Computed values

In₅Ga₂Sb₇ in #160; r2SCAN meta-GGA; elastic constant C44: 21.23 GPa; Poisson's ratio (Hill average): 0.279; Vickers hardness (empirical estimate): 3.539 GPa; longitudinal speed of sound in a polycrystal: 3.709 km/s; transverse speed of sound in a polycrystal: 2.054 km/s; elastic Debye temperature: 211.5 K
NbMoGa₆ in #123; MACE-MPA-0 (machine-learned potential); elastic constant C44: 71.32 GPa; Poisson's ratio (Hill average): 0.284; longitudinal speed of sound in a polycrystal: 5.335 km/s; transverse speed of sound in a polycrystal: 2.932 km/s; elastic Debye temperature: 391.4 K
AlZn₂SbO₆ in #146, lattice parameters set to ScZn₂SbO₆ values; MACE-MPA-0 (machine-learned potential); elastic constant C44: 40.35 GPa; Poisson's ratio (Hill average): 0.296; longitudinal speed of sound in a polycrystal: 5.932 km/s; transverse speed of sound in a polycrystal: 3.192 km/s; elastic Debye temperature: 470.0 K
CuAlO2 in R3m; MACE-MPA-0 (machine-learned potential); elastic constant C44: 22.62 GPa; Poisson's ratio (Hill average): 0.367; longitudinal speed of sound in a polycrystal: 5.914 km/s; transverse speed of sound in a polycrystal: 2.715 km/s; elastic Debye temperature: 402.7 K
Al₂PbZrO₆ in #146; SevenNet-l3i5+D3(BJ) (machine-learned potential); elastic constant C44: 61.88 GPa; Poisson's ratio (Hill average): 0.282; longitudinal speed of sound in a polycrystal: 6.113 km/s; transverse speed of sound in a polycrystal: 3.368 km/s; elastic Debye temperature: 504.4 K
L12 TiPd₃; r2SCAN meta-GGA; elastic constant C44: 118.2 GPa; Poisson's ratio (Hill average): 0.294; longitudinal speed of sound in a polycrystal: 5.606 km/s; transverse speed of sound in a polycrystal: 3.026 km/s; elastic Debye temperature: 410.1 K
Al₆VCrMn₈ in #139; PET-OMat-S (machine-learned potential); elastic constant C44: 104.5 GPa; Poisson's ratio (Hill average): 0.274; longitudinal speed of sound in a polycrystal: 6.345 km/s; transverse speed of sound in a polycrystal: 3.542 km/s; elastic Debye temperature: 507.0 K
tetragonal barium peroxide in #139; PET-OMat-S (machine-learned potential); elastic constant C44: 25.65 GPa; Poisson's ratio (Hill average): 0.281; longitudinal speed of sound in a polycrystal: 4.523 km/s; transverse speed of sound in a polycrystal: 2.495 km/s; elastic Debye temperature: 320.2 K
FeRh₅Ni₂ in #139; PET-OMat-S (machine-learned potential); elastic constant C44: 162.5 GPa; Poisson's ratio (Hill average): 0.245; longitudinal speed of sound in a polycrystal: 5.662 km/s; transverse speed of sound in a polycrystal: 3.292 km/s; elastic Debye temperature: 464.2 K
Tl2TeO4 in I4/mmm; SevenNet-0 (machine-learned potential) (remark: doubtful: it relaxed to a cell whose proportions differ from the given one's by over 8%); elastic constant C44: 4.66 GPa; Poisson's ratio (Hill average): 0.212
InScZnO4 in R3m; MACE-MPA-0+D3(BJ) (machine-learned potential); elastic constant C44: 47.02 GPa; Poisson's ratio (Hill average): 0.342; longitudinal speed of sound in a polycrystal: 6.182 km/s; transverse speed of sound in a polycrystal: 3.029 km/s; elastic Debye temperature: 432.6 K
Ta₂Ti₂WRu₃ in #99; SevenNet-0 (machine-learned potential); elastic constant C44: 39.30 GPa; Poisson's ratio (Hill average): 0.411; longitudinal speed of sound in a polycrystal: 4.439 km/s; transverse speed of sound in a polycrystal: 1.723 km/s; elastic Debye temperature: 231.7 K
Mn₂Ir₃Ge in #194; PET-OMat-S (machine-learned potential) (remark: not the ground state); elastic constant C44: 21.30 GPa; Poisson's ratio (Hill average): 0.386; longitudinal speed of sound in a polycrystal: 4.396 km/s; transverse speed of sound in a polycrystal: 1.893 km/s; elastic Debye temperature: 254.8 K
PbHg₃S₄ in #215; DFT-LDA; elastic constant C44: 5.36 GPa; Poisson's ratio (Hill average): 0.458; longitudinal speed of sound in a polycrystal: 3.108 km/s; transverse speed of sound in a polycrystal: 0.870 km/s; elastic Debye temperature: 98.52 K
Na₂TaBiO₆ in #146; MACE-MPA-0 (machine-learned potential); elastic constant C44: 39.03 GPa; Poisson's ratio (Hill average): 0.295; longitudinal speed of sound in a polycrystal: 5.235 km/s; transverse speed of sound in a polycrystal: 2.821 km/s; elastic Debye temperature: 398.2 K
LuCo₂Ni in #123; PET-OMat-S (machine-learned potential); elastic constant C44: 70.84 GPa; Poisson's ratio (Hill average): 0.333; longitudinal speed of sound in a polycrystal: 4.213 km/s; transverse speed of sound in a polycrystal: 2.109 km/s; elastic Debye temperature: 294.0 K
WTa₃Co₇Cu in #156; EAM (force field); elastic constant C44: 53.02 GPa; Poisson's ratio (Hill average): 0.349; longitudinal speed of sound in a polycrystal: 4.702 km/s; transverse speed of sound in a polycrystal: 2.264 km/s; elastic Debye temperature: 322.2 K
Ni3PdPt4Pb4 in I4mm; PET-OMat-S (machine-learned potential); elastic constant C44: 33.36 GPa; Poisson's ratio (Hill average): 0.398; longitudinal speed of sound in a polycrystal: 3.119 km/s; transverse speed of sound in a polycrystal: 1.285 km/s; elastic Debye temperature: 164.4 K
Ga4Al2As3Sb3 in P3m1; MACE-MPA-0 (machine-learned potential); elastic constant C44: 22.83 GPa; Poisson's ratio (Hill average): 0.290; Vickers hardness (empirical estimate): 3.911 GPa; longitudinal speed of sound in a polycrystal: 4.279 km/s; transverse speed of sound in a polycrystal: 2.325 km/s; elastic Debye temperature: 258.5 K
BaCaAsH in #186, lattice parameters set to BaCaPH values; MACE-MPA-0 (machine-learned potential); elastic constant C44: 27.44 GPa; Poisson's ratio (Hill average): 0.299; longitudinal speed of sound in a polycrystal: 4.204 km/s; transverse speed of sound in a polycrystal: 2.250 km/s; elastic Debye temperature: 250.7 K
Sc₅PSe₄ in #87; SevenNet-l3i5 (machine-learned potential); elastic constant C44: 29.02 GPa; Poisson's ratio (Hill average): 0.311; longitudinal speed of sound in a polycrystal: 5.505 km/s; transverse speed of sound in a polycrystal: 2.882 km/s; elastic Debye temperature: 352.5 K
Ti₂V₂C₃ in #160; PET-OMAD-S (machine-learned potential); elastic constant C44: 36.09 GPa; Poisson's ratio (Hill average): 0.328; longitudinal speed of sound in a polycrystal: 7.506 km/s; transverse speed of sound in a polycrystal: 3.797 km/s; elastic Debye temperature: 581.8 K
TaRh6Ga in P4/mmm; PET-OMat-S (machine-learned potential); elastic constant C44: 147.0 GPa; Poisson's ratio (Hill average): 0.304; longitudinal speed of sound in a polycrystal: 5.325 km/s; transverse speed of sound in a polycrystal: 2.824 km/s; elastic Debye temperature: 385.4 K
Hf₃Co₂Cu₃ in #189; SevenNet-0 (machine-learned potential) (remark: doubtful: it relaxed to a cell whose proportions differ from the given one's by over 8%); elastic constant C44: 33.39 GPa; Poisson's ratio (Hill average): 0.388; longitudinal speed of sound in a polycrystal: 3.597 km/s; transverse speed of sound in a polycrystal: 1.536 km/s; elastic Debye temperature: 207.4 K